DFT results

Calculations on CaIr3Si7 (space group R-3c) with r2SCAN meta-GGA yield a bare Drude plasma energy of 2.52 eV, a smallest principal Drude plasma energy ħω_p of 2.07 eV, a lowest plasmon energy ħω_pl of 20.48 eV, a solar absorptivity of the opaque material of 57 %, a visible light transmission (VLT) through a 10 nm film of 29 % and a width of the energy range where the principal components of Re ε differ in sign of 0.00 eV. With r2SCAN meta-GGA, we obtain for V5CrRu2 (space group I4/mmm) a bare Drude plasma energy of 4.56 eV, a smallest principal Drude plasma energy ħω_p of 4.04 eV, a lowest plasmon energy ħω_pl of 10.76 eV, a solar absorptivity of the opaque material of 37 %, a visible light transmission (VLT) through a 10 nm film of 12 % and a width of the energy range where the principal components of Re ε differ in sign of 0.00 eV. Calculations on BaCa4Zn2 (space group Cmmm) with r2SCAN meta-GGA yield a bare Drude plasma energy of 2.71 eV, a smallest principal Drude plasma energy ħω_p of 2.45 eV, a lowest plasmon energy ħω_pl of 8.61 eV, a LSPR quality factor −ε′/ε″ (λ = 633 nm) of 1.2, a solar absorptivity of the opaque material of 35 % and a visible light transmission (VLT) through a 10 nm film of 54 %. With r2SCAN+rVV10, we obtain for PdAu2Bi4 (space group R-3m) a bare Drude plasma energy of 6.17 eV, a smallest principal Drude plasma energy ħω_p of 5.92 eV, a lowest plasmon energy ħω_pl of 11.00 eV, a LSPR quality factor −ε′/ε″ (λ = 633 nm) of 0.69, a solar absorptivity of the opaque material of 28 % and a visible light transmission (VLT) through a 10 nm film of 22 %.